Calculated properties

Compound  Symmetry  System  Method  Remark  Result
splitting of surface-bound (CH3)2NNH2 into surface-bound CH3N(CH2)NH2 and H on the ruthenium (0001) surface already carrying 1.9 cyclopentadienyl ligands per square nanometer  -  supercell area of 1.59 nm²  optB88-vdW//rev-vdW-DF2  the same calculation in rev-vdW-DF2 missed its lab check on clean surfaces' barriers  ETS − EIS, with the adsorbed reactant as initial state 0.76 eV
CHCCHCH(O)CC* → CHCCHCHO* + C2* on Rh(100)  -  -  rev-vdW-DF2  the saddle has no imaginary mode on a rigid slab  C–C separation in the transition state of the bond undergoing scission 2.59 Å; q_Bader(ads) at the TS -1.10 e; zero-point energy correction to the forward activation energy -0.08 eV
amorphous In-Ga oxide (In:Ga = 3:1)  -  O atom (bonded to 3 In and 1 Ga; 3.84 Å from the defect) at interstitial H (charge -1; as H on metal; nearest metals In at 1.8 Å, Ga at 2.1 Å, In at 2.7 Å, In at 2.9 Å and In at 3.3 Å)  r²SCAN  such values missed their lab check; a learned potential made the glass; usually not the lowest form at this charge  ¹⁷O quadrupolar coupling constant C_Q 4.48 MHz; asymmetry parameter η of the electric field gradient tensor 0.33
bare AlN(10-10)  -  surface Al atom (bonded to 3 N, and to Cl of the adsorbate; level with the adsorbate-free surface's top heavy atom; one of 2 alike) beside the adsorbed product of the step Si2Cl6 → SiCl3* + SiCl3* (SiCl3 = trichlorosilyl), coverage 1.08 per nm²  r2SCAN ΔSCF on r2SCAN+rVV10 geometries  its lab check passed, but had no case like this; the product may have lower forms  ΔEB(Al 2p3/2) relative to the substrate line 0.47 eV; initial-state contribution to the Al 2p3/2 core-level shift relative to the substrate peak 0.38 eV; core-hole screening contribution to the Al 2p3/2 BE shift relative to the substrate signal 0.09 eV
SiMe3(NMe2) adsorbed on α-quartz SiO2(0001) with 9.7 F per nm²  -  non-dissociative adsorption, θ = 0.70 nm⁻²  ωB97M-V//r2SCAN+rVV10  not checked against measurements  adsorption energy, defined as E(adsorbate/surface) − E(surface) − E(free adsorbate) -0.55 eV
TiSi  Pnma  Sn on Ti's site, rich limits set by the pure elements or spontaneous vacancies, ignoring other compounds  PBEsol on r2SCAN geometries  not checked against measurements  dissolution energy of Sn from bulk Sn (Ti-rich) 4.61 eV; dissolution energy of Sn from bulk Sn (Si-rich) 2.90 eV
N_O defect in a-Ga-Zn-O (Ga/Zn = 1/2)  -  average over sites  HSE06  a learned potential made the glass; not checked against measurements, and a related check on crystals missed  incorporation energy of ½N2 into the O vacancy (initial charge 0, final charge -1, Fermi energy at the CBM, negative if exothermic) -0.06 eV; incorporation energy of ½N2 into the O vacancy (initial charge +2, final charge -1, Fermi energy at the CBM, negative if exothermic) -1.02 eV
C diffusion along the bcc W Σ3[1-10](111) STGB  -  -  GGA-PBEsol  the same calculation in r2SCAN missed its lab check  relative stability of substitutional C (energy above the lowest-energy C state there) 1.92 eV; E(C_i) − E(most stable C state there) 0.00 eV
Si–Si bond oxidation by H2O2 in the presence of HF in water (SiH2(OH)-SiH3 cluster model of Si)  -  3 extra waters included explicitly, relative to the preassociated etchant at 1 M, multistep oxidation path  PBE0-D3(BJ)/SMD//B3LYP-D4  this method missed its lab check; the change with temperature is unreliable  log10 of the per-bond transition state theory rate in s⁻¹ at 80 °C with 1 M preformed etchant complex -1.0
perovskite-structured KNbO3  -  (110)-oriented film under -2% biaxial strain, space group Amm2  GGA-PBEsol  not checked against measurements  lowest zone-center optical phonon frequency of the 20-atom cell without LO-TO splitting 80 cm-1; highest optical phonon frequency at q = 0 (20-atom cell, no non-analytical correction) 912 cm-1
cubic BN  -  B-site Sc (Sc_B)  DD-RSH-CAM  -  full width at half maximum of the emission band at 300 K for electron capture at charge +1 0.71 eV
non-crystalline In-Ga oxide of metal composition In:Ga = 1:2  -  O atom (neighbours Ga at 1.92 Å (which has 4 O), In at 2.11 Å (5 O), In at 2.14 Å (6 O), Ga at 2.23 Å (6 O)), undefected host, quenched structure no. 2, broadening width 1 eV, energies corrected to reproduce the experimental peak in ZnO  LAK with a full core hole on r2SCAN geometries  not checked against measurements; a learned potential made the glass  O K-edge absorption intensity at the top of peak 1 of 3 (as a cross section) 1.06 Mb; absolute height of the 2nd of 3 peaks in the oxygen K-edge absorption spectrum 1.07 Mb; O K-edge XAS peak height (absolute cross section, 3rd of 3 peaks) 0.37 Mb
non-crystalline In-Ga oxide of metal composition In:Ga = 2:1  -  O atom (bonded to 3 In; 3.43 Å from the defect) at an O vacancy (charge 0; the missing O was bonded to 4 In; nearest metals In at 1.7 Å, In at 1.9 Å, In at 2.3 Å, In at 2.4 Å and Ga at 3.5 Å)  r²SCAN  not checked against measurements; a learned potential made the glass; it may ionize in a larger cell; with the core hole its sign may differ  O 1s binding energy shift without final-state effects, relative to the O average in the defect-free film -0.20 eV; O 1s binding energy shift without final-state effects, relative to the same atom in the absence of the defect -0.10 eV
pristine GaAs(110) after an uptake of 3.0 Cl atoms nm⁻²  -  recoil ejection of GaCl from the surface, whole-group outward normal kick of GaCl (shared ligands counted), surface bonds 3 Ga-As + 1 Cl-Ga, Ga depth 1.91 Å below the highest atom, 1.35 nm² cell at 0 K  r²SCAN  -  avg. Bader charge (bonded Ga neighbors, pre-kick) 0.89 e
interstitial O defect in the near-interface region of a SiO2/4H-SiC(1-100) stack  -  1.8 Å from interface 2 inside 4H-SiC, 1 C + 1 Si bonds in charge state +2, 3 Si bonds in charge state -2  r²SCAN  one site in one model; includes a wider rearrangement of the stack; the defect moves or rebonds away from this site; the same calculation in HSE06 missed its lab check  defect effective U parameter centered on charge state 0 5.28 eV; defect effective U parameter centered on charge state -1 -2.64 eV
normal spinel MgAl2O4  -  Ru at an interstitial site (Ru_i)  DD-RSH-CAM  a lower state may be missing; this method missed its lab check on levels  zero-phonon energy for electron capture at a centre of charge +3 5.44 eV; E_rel (e⁻ capture at q = +3) 1.08 eV; average phonon energy for electron capture in charge state +3 90 meV; classical barrier for nonradiative electron capture in the +3 charge state 4.42 eV; PL peak position for radiative electron capture by the +3 charge state 4.36 eV; full width at half maximum of the emission band at 300 K for electron capture at charge +3 0.75 eV